Simulation summary

Compound & Symmetry & Case & Theory & Remark & Result \\
\hline
Ni$_{2}$YGe & P6$_{3}$/mmc, no. 194 & - & PBEsol & - & N(E) within ~0.2 eV of E$_{F}$ 0.640 states/eV per atom; Hill shear modulus 50.89 GPa; Hill Young's modulus E$_{H}$ 131.3 GPa; stiffness matrix element C11 242.4 GPa; stiffness matrix element C12 105.8 GPa; stiffness matrix element C13 65.17 GPa \\
Ti3AlN2 & P63/mmc & neutral Al vacancy, 48-atom cell & r2SCAN+rVV10 & - & N(E) within ~0.4 eV of E$_{F}$ 0.532 states/eV per atom \\
AlPdMg$_{5}$ & P4/mmm, no. 123 & In substituting for Mg (14-fold site), on 1 of 20 sublattice sites & BEEF-vdW & doubtful: it includes the strain energy of another functional's geometry & ΔE$_{sub}$ 0.17 eV \\
PdSnSe3 & P21/m & sheet, 1 layer & v2-sregTM & - & electron work function 5.18 eV \\